Calculated properties

[r2SCAN meta-GGA] Pd4CuHg3 in P4/mmm: K0 = 138 GPa